DFT results

Task: estimate the DD-PBE0 on HSE06 geometries result for substitutional Tc on the Ga site in GaN (charge +1, spin 1/2, about Cs symmetry, nucleus: Ga with 4 N at 1.93 to 1.98 Å, 3.15 Å from the atom with the most spin, mean of 4 alike) (remark: the isotropic part lacks core polarization).
Answer: isotropic ⁶⁹Ga hyperfine coupling a 19.7 MHz and axial ⁶⁹Ga hyperfine coupling b (A∥ = a + 2b) 1.87 MHz